First-principles data

Crystal  Space group  System  Method  Remark  Softest optical mode frequency at q = 0 (negative if unstable) [cm^-1]
ScBN2  P3m1, #156  -  GGA-PBE  doubtful  29.51
Cr3Si-type V3As  -  +1.5% biaxial strain parallel to (110), zero out-of-plane strain  PET-OMat-S (machine-learned potential)  -  138.7
FeLiN  P6_3mc, #186  -  vdW-DF-C09  -  56.65
zirconium ditelluride (ZrTe2)  -  nanosheet  GGA-PBEsol  -  97.45